Computed values

Compound  Symmetry  Case  Method  Remark  Result  measured
Al₆As₅Sb  P4̄m2, #115  -  TM  -  ΔEf -0.32 eV/atom  -
Sr₂CaPbTe₄  P2/m, #10  +1.5% uniaxial deformation along [001], cell otherwise fixed  evGW0@r2SCAN  -  calculated direct band gap 3.135 eV  -
LaScGe2  Amm2  -  PBEsol  without LO-TO splitting  highest optical phonon frequency at Γ 208 cm^-1  -
Mn₂Fe₂Ni  I4mm, #107  uniaxial strain ∥ [001]: -0.5%  MEAM (force field)  without LO-TO splitting  highest optical phonon frequency at Γ 253 cm^-1  -
NbV2Mo  F-43m  -  PBEsol  -  elastic stiffness c44 22.85 GPa; Drude plasma energy ħω_p averaged over directions 7.635 eV; orientationally averaged ρλ figure of merit 4.529 10⁻¹⁶ Ω m²; ν_VRH 0.414; polycrystalline longitudinal sound velocity 5.617 km/s; aggregate shear-wave velocity VS 2.152 km/s  -
Na₂Li₂SnO₄  C2/m, #12  -  revTPSS  doubtful  directionally averaged hole effective mass (harmonic mean) 1.621 m_0  -
InGa₂Al₃P₆  P3m1, #156  -  HISS+SOC  -  calculated direct band gap 2.380 eV; directionally averaged hole effective mass (harmonic mean) 0.409 m_0  -
NbTiSSe₃  P3m1, #156  -  r2SCAN+D3(BJ)  -  DOS within ~0.2 eV of EF 0.511 states/eV per atom  -
SiBr₄  I4̄3m, #217  -  TPSS  -  calculated direct band gap 4.601 eV  -
TaZn2Sb  I-4m2  -  LDA  -  DOS within ~0.2 eV of EF 0.194 states/eV per atom; avg. Fermi velocity vF 3.729 10⁵ m/s  -
Sc₃InY₂N₆  Pmmm, #47  -  DSH  -  calculated band gap 1.62 eV  -
zinc blende CdTe  -  uniaxial strain ∥ [001]: +2%  PBEsol+D3(BJ)  -  calculated direct band gap 0.701 eV  unstrained CdTe (sphalerite, F-43m): band gap 1.5 eV (at Γ)
In2Al2AsSb3  P3m1  -  LDA  -  ΔEf -0.17 eV/atom  -
Mg4Au4Al3Ga  P-43m  -  HSE06  -  average volume per atom 20.0 Å3/atom  -
Mg₄N₂BrI  R3̄m, #166  -  TM  -  effective mass of electrons 0.19 m_0  -
InGaY₂N₄  R3m, #160  uniaxial strain ∥ [112̄0]: +2.4%  PBEsol  without LO-TO splitting  highest optical phonon frequency at Γ 641 cm^-1  -
In₂AlNAs₂  I4̄m2, #119  (001) in-plane biaxial strain of -0.5%  r²SCAN  -  lattice strain perpendicular to the (001) planes 0.572 %  -
Pt₂Si  Immm, #71  using the Cu₂Si cell parameters  LDA  doubtful  avg. Fermi velocity vF 5.521 10⁵ m/s  -
VMo  Fd3̄m, #227  -  PET-OMAD-S (machine-learned potential)  -  frequency of the lowest Γ-point optical mode (negative values denote imaginary frequencies) 227.5 cm^-1  -
Ga₄N₃As  P3m1, #156  uniaxial strain ∥ [11̄00]: +1.5%  PET-MAD-S 1.6 (machine-learned potential)  -  average volume per atom 13.8 Å3/atom  -
BeHg₃S₄  I4̄2m, #121  (001) in-plane biaxial strain of +0.5%  PET-OMAD-S (machine-learned potential)  without LO-TO splitting  highest optical phonon frequency at Γ 498 cm^-1  -
CdSnZn2Te4  I-4  -  GW (G₀W₀@HSE06)  -  calculated direct band gap 2.030 eV  -
Y3LuZr2P6  Amm2  -  PBEsol  doubtful: it relaxed to a cell whose proportions differ from the given one's by over 8%  bulk elastic modulus 110 GPa  -
AgAl₂S₃I  Cm, #8  -  HSE06  -  ΔEf -0.95 eV/atom  -
PbZn₃Se₂STe  Cm, #8  -  PET-MAD-S 1.6 (machine-learned potential)  -  frequency of the lowest Γ-point optical mode (negative values denote imaginary frequencies) 55.16 cm^-1  -
AgCu₂PS₄  I4̄2m, #121  -  r²SCAN  -  static relative permittivity 10.0  -
beta-Al₂TiO₅  Cmcm, #63  -  r²SCAN  -  average volume per atom 10.1 Å3/atom  -
Ba₂MgIn₃  Cm, #8  at a pressure of 1 GPa  r²SCAN  -  calculated band gap 0.00 eV  -
Ba₂Ir₂RhAuB₄  C222, #21  -  PET-OMat-S (machine-learned potential)  without LO-TO splitting  highest optical phonon frequency at Γ 638 cm^-1  -
Na₂ThAu₂Se₄  C2/m, #12  -  r²SCAN  doubtful: the gap is so narrow that the bands may be inverted  effective mass of electrons 0.17 m_0  -
Ga3AlAsP3  Pmm2  -  PBEsol  -  calculated band gap 1.27 eV  -
Li4IClBr2  I-4  -  r²SCAN  -  maximum zone-centre vibrational frequency of the computational cell 367.3 cm^-1; ΔE_mix vs. I4̄2d Li₂ClBr and I4̄2d Li₂IBr 7.779 meV atom⁻¹  -